First-principles data

DFT (r2SCAN) run on monoclinic SrWN3 (C2/m, monoclinic) finished: N–N nearest-neighbor distance = 1.41 angstrom, minimum tungsten–nitrogen bond distance d_min = 1.77 angstrom, minimum strontium–nitrogen bond distance d_min = 2.59 angstrom
DFT (r2SCAN) run on orthorhombic ScNi5B2 (Immm, orthorhombic) finished: minimum nickel–boron bond distance d_min = 2.00 angstrom, minimum scandium–boron bond distance d_min = 2.69 angstrom
DFT (r2SCAN) run on orthorhombic NbCoNi (Cmcm, orthorhombic) finished: minimum cobalt–nickel bond distance d_min = 2.53 angstrom, minimum niobium–nickel bond distance d_min = 2.54 angstrom
DFT (r2SCAN) run on tetragonal Ba2MgAg7 (P-4m2, tetragonal) finished: Ag–Ag nearest-neighbor distance = 2.75 angstrom, minimum magnesium–silver bond distance d_min = 2.80 angstrom, minimum barium–silver bond distance d_min = 3.52 angstrom